First-principles data

With rev-vdW-DF2, we obtain for germanium diselenide (GeSe₂) (space group P4₂/nmc, no. 137) an E_form of -0.19 eV atom⁻¹. In the lab, GeSe2 (phase not stated) shows a formation enthalpy of -0.322 eV/atom (single crystal, 298.15 K, mean of two discrepant calorimetric methods, uncertainty 12 kJ/mol, fluorine combustion). With optB86b-vdW, we obtain for FeMn₂Ge (space group F4̄3m, no. 216) (remark: doubtful) a magnetic moment of 0.51 μ_B/atom. Calculations on AlLaTeSe (space group P1, no. 1) (2/2 SL) with r2SCAN yield a harmonic average of the effective mass of holes over crystal directions of 0.221 m_e, a Voigt–Reuss–Hill shear modulus of 34.82 GPa, a Young's modulus E in the Hill approximation of 86.21 GPa, a ν (Hill average) of 0.238, a polycrystalline longitudinal elastic wave velocity vl of 4.234 km s⁻¹ and a transverse elastic wave velocity in the polycrystal of 2.483 km s⁻¹. With PBEsol, we obtain for Zn₂IrRuMg₂ (space group Cm, no. 8) (2/2 SL) a density ρ of 9.000 g cm⁻³, a ⟨dNN⟩ of 2.659 Å, an a of 13.54 Å, a b lattice parameter of 2.984 Å, a lattice constant c of 8.630 Å and a conventional-cell β of 90.05 °.